Calculated properties

Pd$_7$Pt$_4$Rh (space group P-3m1)
functional: LDA
electronic DOS in a window of about ±0.4 eV centered on the Fermi energy: 1.687 states/eV per atom

AgBa$_2$Ga$_4$Ge$_3$ (space group P-4m2)
functional: PBEsol
electronic DOS in a window of about ±0.4 eV centered on the Fermi energy: 0.353 states/eV per atom

GaIn$_2$SeTe$_2$ (space group C2), chlorine-on-selenium substitution, 1 in 5
functional: r2SCAN
substitution energy E$_{sub}$: -0.48 eV

BPSe$_4$ (space group I-4), neutral selenium-on-boron antisite, 30-atom cell, from the pure elements
functional: HSE06
remark: doubtful: it includes the strain energy of another functional's geometry
formation enthalpy: 3.12 eV

C$_6$MoTa$_4$V(110) surface (space group C2/m), 8.8 Å film
functional: LDA
WF: 3.81 eV

K$_2$O$_6$OsRu (space group R-3m)
functional: PBEsol
electronic DOS in a window of about ±0.4 eV centered on the Fermi energy: 0.626 states/eV per atom
maximum local spin moment: 0.445 Bohr magnetons

F$_6$KRh(11-20) surface (space group R-3), 3.7 Å film
functional: PBEsol
WF: 7.49 eV

Rb3RhF6 (space group P-1), neutral Rb vacancy (7-fold site), 30-atom cell, from the pure elements
functional: SevenNet-l3i5+D3(BJ) (machine-learned potential)
formation enthalpy: 3.37 eV

ordered ZrSe$_{0.5}$S$_{0.5}$ (space group Pc)
functional: HSE06
remark: doubtful
index of refraction at 193 nm: 2.471
extinction coefficient κ (λ = 193 nm): 1.790

AgMnSe$_2$ (space group P-3m1)
functional: SevenNet-0 (machine-learned potential)
remark: without LO-TO splitting
highest optical phonon frequency at Γ: 166 cm^-1

Cs2MgI4 (space group I4/mmm), (100) surface, 14.5 Å film
functional: HSE06
IP: 5.76 eV

PdSeI2 (space group P-1), (010) surface, 19.0 Å film
functional: MGGAC
IP: 6.13 eV